Simulation summary

Compound	Space group	Functional	Result
K₂SrNb₆Cl₁₈	R3̄	r2SCAN	closest Nb–Cl contact distance 2.46 Å; closest Sr–Cl contact distance 2.92 Å; closest K–Cl contact distance 3.31 Å
RaBe(PO₄)F	Cc	r2SCAN	closest P–O contact distance 1.52 Å; closest Be–F contact distance 1.56 Å; closest Ra–O contact distance 2.84 Å
Ba₂BiSbSe₅	Cmc2₁	r2SCAN+rVV10	closest Sb–Se contact distance 2.70 Å; closest Bi–Se contact distance 2.83 Å; closest Ba–Se contact distance 3.22 Å
V₂CrNi₉	P4/mmm	r2SCAN	closest V–Ni contact distance 2.42 Å; distance between nearest nickel atoms 2.47 Å; closest Cr–Ni contact distance 2.50 Å